SnZrS₂Se₂ (#164) / rev-vdW-DF2 (remark: doubtful: the gap is so narrow that the bands may be inverted) / hole eff. mass (directional harmonic avg.): 0.513 m₀
Cd3ZnSe2Te2 (Cm), -2% uniaxial strain along [001] / DFT (r2SCAN) / hole eff. mass (directional harmonic avg.): 0.235 m₀ / E(ε) − E(0): 1.867 meV per atom / uniaxial tensile stress (negative in compression): -0.910 GPa
LiCH3Se3 (Pna21) / PBE+D3(BJ) (remark: doubtful) / hole eff. mass (directional harmonic avg.): 1.858 m₀
Ag₃Na₃O₂I₂ (#115), biaxially strained by -1% in the (001) plane / DFT (PBEsol) (remark: doubtful) / hole eff. mass (directional harmonic avg.): 1.244 m₀